Calculated properties

Within r²SCAN+rVV10, melt-quenched amorphous As0.45Se0.35S0.2 (remark: a learned potential made the glass; this method failed its lab check; its conductivities tend to be low) is found to have a harmonic (Allen-Feldman) thermal conductivity at 600 K of 0.154 W/(m·K). Within r²SCAN with HSE06's shift, amorphous Zn65In14Ge13Si8 oxide (remark: a learned potential made the glass) is found to have an optical constant n at 633 nm of 1.958.